mTASK gives Heusler FeNi₂Ga (FM configuration) a density of states within about 0.4 eV of the Fermi level of 0.722 states/eV per atom, a spin polarisation near the Fermi level of -50.91 % and a largest spin moment on one atom of 3.331 μB. PBEsol predicts that Fe6ZrGe4 in R-3m (spins 120° order) has a density of states within about 0.4 eV of the Fermi level of 1.292 states/eV per atom, a largest spin moment on one atom of 1.477 μB and an energy relative to the parallel start of 153.3 meV per Fe atom. MS-B86bl predicts that Ni8In in I4/mmm (spins alternating (001) planes) has a density of states within about 0.4 eV of the Fermi level of 1.737 states/eV per atom and a largest spin moment on one atom of 0.158 μB. PBEsol predicts that Fe2CoPt3 in Cmmm (at 20 GPa) has a density of states within about 0.4 eV of the Fermi level of 0.961 states/eV per atom, a spin polarisation near the Fermi level of -29.61 % and a largest spin moment on one atom of 2.818 μB. PBEsol+D3(BJ) predicts that InB₇P₆As₂ in P3m1, #156 (-0.8% (0001) biaxial strain) has a density of states within about 0.4 eV of the Fermi level of 0.109 states/eV per atom. HSE06 gives BaCaPb4 in Pnma (+1.5% biaxial strain in the (010) plane) a density of states within about 0.4 eV of the Fermi level of 0.423 states/eV per atom, an energy relative to the unstrained cell of 2.932 meV/atom and a mean in-plane stress, positive in tension of 0.821 GPa. r2SCAN+rVV10 gives MnGeTe₃ in R3̄, #148 (antiferromagnetic order between adjacent (101̄0) planes) a density of states within about 0.4 eV of the Fermi level of 0.462 states/eV per atom and a largest spin moment on one atom of 3.744 μB. HSE06 gives MnRu₂Ga in R3̄m, #166 (+1.5% (101̄0) biaxial strain) a density of states within about 0.4 eV of the Fermi level of 0.525 states/eV per atom, a largest spin moment on one atom of 3.765 μB, an energy relative to the unstrained cell of 7.745 meV/atom and a mean in-plane stress, positive in tension of 5.923 GPa. r²SCAN predicts that CoNi₂Cu₃Al₆ in Pm, #6 (+3% (001) biaxial strain) has a density of states within about 0.4 eV of the Fermi level of 0.276 states/eV per atom, a spin polarisation near the Fermi level of -11.27 % and a largest spin moment on one atom of 0.947 μB. LDA predicts that Ag₅Al₇ in Amm2, #38 has a density of states within about 0.4 eV of the Fermi level of 0.296 states/eV per atom. r²SCAN gives VFe₅S₈ in Pm, #6 (at 20 gigapascals) a density of states within about 0.4 eV of the Fermi level of 0.489 states/eV per atom. rev-vdW-DF2 predicts that UPt₂In in I4/mmm, #139 has a density of states within about 0.4 eV of the Fermi level of 1.537 states/eV per atom and a largest spin moment on one atom of 1.531 μB. PBEsol gives TaWS₅ in C2/c, #15 (at 1.5 gigapascals) a density of states within about 0.4 eV of the Fermi level of 0.531 states/eV per atom. GAM gives Zr₂TiCo₃Cu₆ in Fmmm, #69 (-1.6% (001) biaxial strain) a density of states within about 0.4 eV of the Fermi level of 0.390 states/eV per atom. LDA predicts that Ir₂NiCuAl₂ in P4mm, #99 (-3.6% uniaxial deformation along [110], cell otherwise fixed) has a density of states within about 0.4 eV of the Fermi level of 0.526 states/eV per atom. BEEF-vdW predicts that W₅MoN₆ in P3m1, #156 (-1% (0001) biaxial strain) has a density of states within about 0.4 eV of the Fermi level of 0.684 states/eV per atom, an energy relative to the unstrained cell of 3.431 meV/atom and a mean in-plane stress, positive in tension of -4.501 GPa.